DFT results

Within DFT-PBEsol, Pb2Si (P3m1) is found to have a formation energy of 0.44 eV/atom. Within r²SCAN+rVV10, SnGe3S3Te (Pm) is found to have a formation energy of -0.25 eV/atom. Within DFT-PBEsol, Rb2CaThO4 (P2/m) (biaxial ε∥ = +3.6%, (010) plane) is found to have a volume of 19.1 Å³/atom. NiAgIn4 (P4/mmm) (under 3 GPa pressure) was studied in DFT (LDA), where its calculated band gap equals 0.00 eV.